First-principles data

Compound & Space group & Functional & Remark & DOS within ~0.2 eV of EF [states/eV per atom] \\
\hline
CaZn2Al2 & P4/nmm & DFT-LDA & doubtful & 0.326 \\
Sc₃WRu₄ intermetallic & P4/mmm & DFT (r2SCAN) & - & 0.402 \\